First-principles data

Q: What does LAK on r2SCAN geometries give for an O atom (bonded to 3 In at 2.01 to 2.17 Å) in amorphous oxide of In and Zn in the atomic ratio 5:1 (defect-free, quenched sample 3) (remark: such values missed their lab check; a learned potential made the glass)?
A: The quadrupole coupling C_Q of ¹⁷O is -3.41 MHz.